Compound; Symmetry; System; Functional; Result
Pt3AuZn4; P4/mmm; Ni substituting for Pt (site 2 of 2), 1 in 12; r2SCAN+rVV10; density of states N(E) averaged over approximately EF ± 0.4 eV 0.242 states/eV per atom
wurtzite ZnO; #186; Ca substitutional on Zn, 1/18 substitution; DFT (r2SCAN); median optical transition energy 8.251 eV